{"compound": "As2 Se4 Sr1", "space_group": "P1", "method": "TM", "hole effective mass (harmonic mean over directions) [m_0]": 1.153}
{"compound": "In4Al3P2As5", "space_group": "Cm", "system": "Si substituting for As (site 1 of 5), 1 in 15", "method": "r²SCAN", "lattice constant a [Å]": 7.161, "lattice constant b [Å]": 4.135, "c [Å]": 23.95, "⟨dNN⟩ (dopant site, 4-fold coordination) [Å]": 2.483, "relative variation of the volume per atom [%]": -0.092}
{"compound": "La2 Sr1", "space_group": "I4/mmm", "method": "r2SCAN+SOC", "theoretical band-gap energy [eV]": 0.00}
{"compound": "Al1 Pt1 Ru1 Ti1", "space_group": "P4mm", "system": "scandium on the titanium site, substituted fraction x = 1/8", "method": "r²SCAN", "lattice constant a [Å]": 3.145, "c [Å]": 5.879, "⟨dNN⟩ (dopant site, 14-fold coordination) [Å]": 2.877, "relative variation of the volume per atom [%]": 0.685}
{"compound": "(010) Hf1 In2 O7 Si1 surface", "space_group": "Cm", "system": "film thickness 13.2 Å", "method": "HISS", "VBM depth below vacuum [eV]": 8.47}
{"compound": "B6 Lu1 Mg1 Sc1", "space_group": "P-6m2", "method": "r²SCAN", "B0 [GPa]": 176}
{"compound": "Se4 Ti5", "space_group": "I4/m", "system": "bromine on the selenium site, substituted fraction x = 1/12", "method": "HSE06", "D(E) averaged from about 0.4 eV below to about 0.4 eV above EF [states/eV per atom]": 0.512}
{"compound": "(100) Cd3 S5 Zn2 surface", "space_group": "C2", "system": "film thickness 17.9 Å", "method": "LDA", "remark": "doubtful: it includes the strain energy of another functional's geometry", "surface energy [J m⁻²]": 1.06}
{"compound": "Ru1 Ta1", "space_group": "C2/c", "method": "SCAN", "D(E) averaged from about 0.4 eV below to about 0.4 eV above EF [states/eV per atom]": 0.659}
{"compound": "(001) Ga1 H2 K1 surface", "space_group": "Cmcm", "system": "film thickness 4.5 Å", "method": "r2SCAN+D3(BJ)-ATM+SOC", "remark": "doubtful: it includes the strain energy of another functional's geometry", "surface energy [J m⁻²]": 0.49}
{"compound": "Co3 Ta1", "space_group": "I4/mmm", "method": "PBEsol", "D(E) averaged from about 0.4 eV below to about 0.4 eV above EF [states/eV per atom]": 1.214, "spin polarization near the Fermi level [%]": -27.96, "largest atomic spin magnetic moment [μ_B]": 0.897}
{"compound": "Zr2O", "space_group": "Pnnm", "system": "(110) surface, 11.4 Å film", "method": "PBEsol", "D(E) averaged from about 0.2 eV below to about 0.2 eV above EF [states/eV per atom]": 0.728}
{"compound": "Mo1 Nb1 Se3 Te1", "space_group": "P-3m1", "system": "antimony on the tellurium site, substituted fraction x = 1/6", "method": "rVV10", "D(E) averaged from about 0.4 eV below to about 0.4 eV above EF [states/eV per atom]": 0.497}
{"compound": "Ge3 N8 Si1 Zr2", "space_group": "R3m", "system": "antimony on the silicon site, substituted fraction x = 1/4", "method": "PBEsol", "ΔE_sub [eV]": 3.26}
{"compound": "SrO2", "space_group": "Immm", "system": "(100) surface, 18.9 Å film", "method": "PBEsol", "surface energy [J m⁻²]": 0.83}
{"compound": "(110) Fe1 Ta1 surface", "space_group": "Pm-3m", "system": "film thickness 8.6 Å", "method": "LDA", "surface energy [J m⁻²]": 2.58}
{"compound": "Al1 B35 Nb18", "space_group": "R3m", "method": "r2SCAN+D3(BJ)", "D(E) averaged from about 0.4 eV below to about 0.4 eV above EF [states/eV per atom]": 0.331}
{"compound": "Cu1 Ti5", "space_group": "Cmmm", "method": "SevenNet-0 (machine-learned potential)", "volume [Å^3/atom]": 16.3}
{"compound": "Mg3Cd2Zn3S8", "space_group": "Pm", "system": "Se substituting for S (site 6 of 8), 1 in 16", "method": "r²SCAN", "theoretical max. energy gap near EF [eV]": 2.362, "theoretical HOMO-LUMO gap [eV]": 2.362}
{"compound": "AgC4N3", "space_group": "Ima2", "method": "DD-RSH-CAM", "theoretical max. energy gap near EF [eV]": 6.212, "theoretical HOMO-LUMO gap [eV]": 6.212}
{"compound": "SrSn2Te3", "space_group": "P-3m1", "system": "(11-20) surface, 4.5 Å film", "method": "r²SCAN", "VBM depth below vacuum [eV]": 4.85}
{"compound": "Al5 Co2 Ta1", "space_group": "I4/mmm", "method": "r2SCAN+rVV10", "D(E) averaged from about 0.2 eV below to about 0.2 eV above EF [states/eV per atom]": 0.156}
{"compound": "Nb3 Ni5 Sb5", "space_group": "C2", "system": "neutral niobium interstitial, cell size N_atoms = 26", "method": "r²SCAN", "theoretical max. energy gap near EF [eV]": 0.487, "theoretical HOMO-LUMO gap [eV]": 0.000}
{"compound": "FeB-type titanium monoboride", "system": "lead on the titanium site, dopant: Pb, 25%", "method": "mBEEF", "D(E) averaged from about 0.4 eV below to about 0.4 eV above EF [states/eV per atom]": 0.325}